ordered Sn0.75Ge0.25Se [Pm], Te substitutional on Se (site 1 of 4), 1 of 16 replaced
functional: rVV10
substitution energy: 0.35 eV

InRh4Se8 [I-4m2], S substitutional on Se (4-fold site), 1 of 16 replaced
functional: DFT (PBEsol)
substitution energy: -0.20 eV

cubic antiperovskite Ca3GeO [Pm-3m], S substitutional on O, 1 of 8 replaced
functional: DFT-LDA
substitution energy: 4.03 eV

BaCa3Al8 [Cm], Sn substituting for Al (site 2 of 4), 1 in 24
functional: DFT-LDA
remark: doubtful: it includes the strain energy of another functional's geometry
substitution energy: -0.31 eV